Simulation summary

formula  system  method  remark  result
interstitial H2O (molecular or as 2 OH) in low-density amorphous InGaZnO<sub>4</sub> (ρ = 5.53 g/cm³)  Fermi level at the conduction band minimum, versus a gas-phase water molecule  HSE06 (relaxed in HSE06)  a learned potential made the glass; not checked against measurements, and a related check on crystals missed; without dispersion  standard deviation over near-void sites of the q = 0 formation energy, incorporated as two hydroxyl groups 0.35 eV
single O<sub>2</sub> molecule in an interstitial position in amorphous 2:1 In-Zn oxide  E<sub>F</sub> at the CBM, relative to O<sub>2</sub> gas  DD-PBE0  a learned potential made the glass; not checked against measurements, and a related check on crystals missed; without dispersion  formation energy SD over void-adjacent sites (net charge 0) 0.33 eV
interstitial O<sub>2</sub> molecule in amorphous In-Ga-Zn oxide (In:Ga:Zn = 1:1:2)  E<sub>F</sub> at the CBM, relative to O<sub>2</sub> gas  HISS  a learned potential made the glass; not checked against measurements, and a related check on crystals missed; without dispersion  formation energy SD over void-adjacent sites (net charge -2) 0.59 eV